First-principles data

* 4H-SiC in P63mc, Cl on C's site, 4H polytype, charge +1, on the C site with 4 Si at 1.88 to 1.90 Å: r2SCAN (remark: such values missed their lab check; the ground state's spin is unsure) initial-state C 1s binding-energy shift from the perfect crystal (mean over 3 atoms 3.1 Å from the defect's centre, the 3rd highest in value of 3 sorts there) 0.32 eV, initial-state C 1s binding-energy shift from the perfect crystal (mean over 5 atoms 3.1 Å from the defect's centre, the 2nd highest in value of 3 sorts there) 0.73 eV, initial-state C 1s binding-energy shift from the perfect crystal (mean over 4 atoms 3.1 Å from the defect's centre, the highest in value of 3 sorts there) 0.79 eV